First-principles data

crystal	space group	theory	spectral reflectance R(λ) at 450 nm [%]	spectral reflectance R(λ) at 550 nm [%]	spectral reflectance R(λ) at 633 nm [%]	spectral reflectance R(λ) at 650 nm [%]
Sc3HfRu4	R-3m	r²SCAN	41	46	38	36
CaAgAu	Pnma	r²SCAN	61	64	62	61
Ca2ZnAl	Fm-3m	r²SCAN	64	56	45	45
Sr2ScPd3As4	P-4m2	r²SCAN	37	34	34	34
Y2Ta2C3	C2/m	r²SCAN	37	42	47	47
ScHfIr6	P4/mmm	r²SCAN	40	58	60	59
TiAuZn	P-6m2	r²SCAN	53	57	58	58
Zr9Mo4S	P63/mmc	r²SCAN	56	58	58	57
AsTe5	Cmmm	r²SCAN+rVV10	84	83	84	85
PtCu5Au2	I4/mmm	r²SCAN	55	62	67	68
Y2Au3Al6	P-62m	r²SCAN	51	49	46	46
Y2AgIn2	C2/m	r²SCAN	39	42	48	50
Fe3Pd2Pt	Cmmm	r²SCAN	57	61	63	63
Nb6PtC4	Cmcm	r²SCAN	48	52	53	54
Au3Al	Immm	r²SCAN	57	65	69	70
Sr2Ca2Ni3C5	C2/m	r²SCAN	32	35	34	36
BaAg4Zn4	I4/m	r²SCAN	66	74	74	75
La4Pt2Cu5	P2/m	r²SCAN	46	48	53	54
Ca2Pt6GaB	R-3m	r²SCAN	55	53	55	54
La4Rh3Pt	Pmm2	r²SCAN	54	57	56	56
LaNiZn2	Cmcm	r²SCAN	57	57	53	53
BaAuSn4	Cmcm	r²SCAN	65	65	63	62
Sr2Pt2GaAl	Ibam	r²SCAN	53	55	60	60
YbAuIn	P-62m	r²SCAN	56	60	63	62
Pd6AuSb	P4/mmm	r²SCAN	57	57	63	64
HoPt4In	F-43m	r²SCAN	52	60	54	53
RhPd2Sn2	Cmc21	r²SCAN	48	52	54	54
TiNbAlC	P-6m2	r²SCAN	47	42	46	47
BaIrAuBi2	P21/m	r²SCAN+rVV10	45	47	50	51
Mg3Pt3In2	P63/mcm	r²SCAN	60	70	77	77
La4PtTe2S	P2/m	r²SCAN+rVV10	27	18	24	26
HfTiAs2Te2	Imm2	r²SCAN	48	46	48	49